crystal  space group  system  functional  result
Ta5Sb  Cmmm  -  HSE06  computed band gap 0.0 eV
H2HgF4  C2/m  -  r2SCAN-L  mean electron mass 0.69 m_e
YNiO2  P4/mmm  on the lattice of LaNiO2  HSE06  density of states within about 0.2 eV of the Fermi level 0.059 states/eV per atom; spin polarisation near the Fermi level 69.06 %
GaHf4GeSi2  P-6m2  -  rSCAN  density of states within about 0.2 eV of the Fermi level 0.428 states/eV per atom